Simulation summary

PBEsol ΔSCF on r²SCAN+rVV10 geometries predicts that a surface Rh atom (bonded to 9 Rh, and to C of the adsorbate; 0.1 Å above the adsorbate-free surface's top heavy atom; one of 3 alike) beside intact adsorbed CF on bare Rh(111) (coverage 1.01 per nm²) (remark: its lab check passed, but had no case like this) has a core-level Rh 3d5/2 binding energy (from the Fermi level, calibrated to one measured line) of 307.04 eV and a core-level Rh 3d5/2 binding-energy shift (relative to the substrate's own line) of -0.18 eV.